{"formula": "CH4 adsorbed on bare wurtzite-phase ZnO(10-10)", "case": "adsorbed as the whole molecule, 0.75 per square nanometre", "xc": "r2SCAN+rVV10", "Q_Bader(adsorbate), net [e]": 0.02, "vacuum level shift upon adsorption [eV]": -0.22}
{"formula": "the gas-phase reaction BH2(NH2) → BH + NH3", "xc": "ωB97M(2)//PBE0-D3(BJ)", "remark": "not checked against measurements", "ΔH(298 K) of reaction [kJ mol⁻¹]": 497.2}